Calculated properties

- Hg$_2$Zn$_4$SeTe$_5$ (space group Cm), aluminum substitutional on mercury (AlHg) (next to 2 Se and 2 Te), 1 in every 6 substituted: HSE06 calculated widest gap near the Fermi level 1.076 eV, calculated gap between filled and empty levels 0.000 eV
- (11$\bar{2}$0)-oriented ordered Ba$_{0.5}$Sr$_{0.25}$Ca$_{0.25}$ surface (space group R3m), film 6.2 angstroms in thickness: HSE06 (remark: doubtful: it includes the strain energy of another functional's geometry) surface energy 0.35 J/m²
- Ta$_2$Si (ditantalum silicide) (space group I4/mcm), zinc substitutional on silicon (ZnSi), 1 in every 8 substituted: BEEF-vdW density of states within about 0.4 eV of the Fermi level 0.595 states/eV per atom
- HfP$_2$O$_6$F$_2$ (space group P$\bar{3}$m1), two-dimensional crystal, 1 monolayer: r2SCAN+D3(BJ) calculated band gap 5.59 eV
- FePSe (space group P2$_1$/c): HSE06 electron effective mass 2.48 electron masses
- Sc3S2 (space group R-3m), neutral Ar interstitial, 35-atom cell, Sc-rich: PET-OMat-S (machine-learned potential) formation energy 0.98 eV
- (111)-oriented Cs$_2$PoAt$_6$ surface (space group Fm$\bar{3}$m), film 20.7 angstroms in thickness: r2SCAN ionization energy 5.60 eV
- Mn$_3$N, slab model of the (11$\bar{2}$0) surface, around 8 angstroms thick, outermost manganese swapped out for iron: PBEsol magnetic moment 0.51 μB per atom